First-principles data

[r2SCAN on r2SCAN+rVV10 geometries] bare W(110), surface W atom (bonded to 10 W, and to F of the adsorbate; 0.1 Å above the adsorbate-free surface's top heavy atom) beside intact adsorbed HF, coverage 0.88 per nm² (remark: at best metastable, as a reacted form is lower): ground-state QTAIM charge of W = 0.12 e, W Bader charge (core-hole state, incl. hole charge) = -0.44 e